First-principles data

When Mg₂SSe (#166) (at p = 5 GPa) is calculated with RS-DDH, the computed smallest direct gap is 4.103 eV.

When Al₃Sc₂N₅ (#44) is calculated with DFT (PBEsol), the computed smallest direct gap is 2.713 eV.

When 1T-SnSSe ([112̄0] axis strained uniaxially by +1%) is calculated with HSE06+D3(BJ), the computed smallest direct gap is 2.187 eV.

When ZnCuAgGeS₄ (#82) is calculated with MN12-L, the computed smallest direct gap is 0.698 eV.